Calculated properties

compound	symmetry	case	theory	remark	result
Mo3Si	Pm-3n	randomly placed Si vacancies, 3.1 per 100 lattice sites, or 12% of the Si sites	r2SCAN on PBEsol geometries	-	approximate Si share of the projected DOS at the Fermi level 2 %; approximate Mo share of the projected DOS at the Fermi level 98 %
Al2Lu	Fd-3m	randomly placed Al vacancies, 5.9 per 100 lattice sites, or 9% of the Al sites	r2SCAN on PBEsol geometries	-	approximate Lu share of the projected DOS at the Fermi level 84 %; approximate Al share of the projected DOS at the Fermi level 16 %
Ta	Im-3m	randomly placed interstitial N atoms, 3.0 per 100 lattice sites	r2SCAN on PBEsol geometries	-	approximate Ta share of the projected DOS at the Fermi level 100 %; approximate N share of the projected DOS at the Fermi level 0.0 %
AlSc	No. 221	randomly distributed substitutional Sc on Al sites, 12% of Al sites, equivalent to 6.1 per 100 total lattice sites	r2SCAN on PBEsol geometries	run without spin, though such a defect may be magnetic	approximate Sc share of the projected DOS at the Fermi level 97 %; approximate Al share of the projected DOS at the Fermi level 3 %